According to DFT-HSE06, C on O's site next to N on O's site in β-Ga2O3 (C2/m) (charge 0, spin 1/2, on the O site with 3 Ga at a mean 1.87 Å and the O site with 3 Ga at a mean 1.87 Å, about Cs symmetry, nucleus: Ga with 5 O at 1.95 to 2.21 Å and 1 C at 2.01 Å, 2.01 Å from the atom with the most spin) (remark: this charge is never the stable one; the isotropic part lacks core polarization) has an isotropic hf interaction constant a of ⁶⁹Ga of -130 MHz and an axial hyperfine coupling constant b of ⁶⁹Ga (with A∥ = a + 2b) of 1.82 MHz.
At the r²SCAN on HSE06 geometries level, a Cu substitutional on Ga (CuGa) in Ga1 N1 (charge +1, spin 3/2, about C3v symmetry, nucleus: Ga with 4 N at 1.94 to 1.96 Å, 6.37 Å from the atom with the most spin, mean of 6 alike) (remark: the isotropic part lacks core polarization; in a test radical the isotropic part was over 25% off the all-electron value) shows an isotropic hf interaction constant a of ⁶⁹Ga of -3.47 MHz and an axial hyperfine coupling constant b of ⁶⁹Ga (with A∥ = a + 2b) of 0.36 MHz.
At the DD-PBE0 on HSE06 geometries level, a Li substitutional on Zn paired with interstitial H (Li(Zn)–H(i)) in Ga1 In1 O4 Zn1 (P2/m, monoclinic) (Ga and Zn ordered in rows, charge +1, spin 1/2, about C1 symmetry, nucleus: Ga with 5 O at 1.85 to 2.11 Å, 1.97 Å from the atom with the most spin) (remark: the isotropic part lacks core polarization) shows an isotropic hf interaction constant a of ⁶⁹Ga of -61.8 MHz and an axial hyperfine coupling constant b of ⁶⁹Ga (with A∥ = a + 2b) of -1.03 MHz.
At the r²SCAN on HSE06 geometries level, the Ga self-interstitial (Ga(i)) in Ga1 P1 (charge 0, spin 1/2, about Cs symmetry, nucleus: Ga with 3 P at 2.30 to 2.43 Å and 1 Ga at 2.67 Å, part of the defect and with the most spin) (remark: this charge is never the stable one; the state is in doubt; the isotropic part lacks core polarization; in a test radical the isotropic part was over 25% off the all-electron value) shows an isotropic hf interaction constant a of ⁶⁹Ga of 1667 MHz and an axial hyperfine coupling constant b of ⁶⁹Ga (with A∥ = a + 2b) of 80.9 MHz.
According to r²SCAN on HSE06 geometries, As on Ga's site in zinc-blende GaAs (F-43m) (charge +1, spin 1/2, about Td symmetry, nucleus: Ga with 4 As at 2.45 to 2.46 Å, 6.18 Å from the atom with the most spin, mean of 12 alike) (remark: the isotropic part lacks core polarization; in a test radical the isotropic part was over 25% off the all-electron value) has an isotropic hf interaction constant a of ⁶⁹Ga of -1.30 MHz and an axial hyperfine coupling constant b of ⁶⁹Ga (with A∥ = a + 2b) of -0.09 MHz.